tetragonal TaCr8 (space group I4/mmm, No. 139), [100]–[001] shear strain: +2.25% by PBEsol -> theoretical VBM–CBM gap 0.00 eV
K4OBr2 (space group I4/mmm), +3% uniaxial strain along [110], other dimensions held by vdW-DF-cx -> theoretical VBM–CBM gap 1.14 eV
orthorhombic SrCu2O3 (space group Cmmm, No. 65), [001]–[010] shear strain: +1.2% by PBEsol -> theoretical VBM–CBM gap 0.00 eV
tetragonal Y2W (space group I4/mmm, No. 139) by HSE03 -> theoretical VBM–CBM gap 0.00 eV
monoclinic TiVRh (space group P2/c, No. 13), (001) plane strained biaxially by +3% by r2SCAN -> theoretical VBM–CBM gap 0.00 eV
HIrS2 (space group Pmn21) by HSE06+D3(BJ) -> theoretical VBM–CBM gap 1.78 eV
hexagonal BaBi (space group P-6m2, No. 187) by WC -> theoretical VBM–CBM gap 0.00 eV
orthorhombic Ge4SiC3 (space group Pmm2, No. 25), under an applied pressure of 2 GPa by GW (G0W0 from HSE06) -> theoretical VBM–CBM gap 0.44 eV
monoclinic C4H9PO4Se (space group Pc, No. 7) by GW (G0W0 from HSE06) -> theoretical VBM–CBM gap 6.91 eV
tetragonal YCu2Sn2 (space group P4/nmm, No. 129), under biaxial strain of +2% in the (001) plane, other dimensions fixed by r2SCAN -> theoretical VBM–CBM gap 0.00 eV
rhombohedral CaY2ZrO6 (space group R3, No. 146), [0001]–[11-20] shear strain: +6.75% by LAK -> theoretical VBM–CBM gap 5.23 eV
Ir3Co (space group C2/m), spins 120° spiral by vdW-DF2 -> theoretical VBM–CBM gap 0.00 eV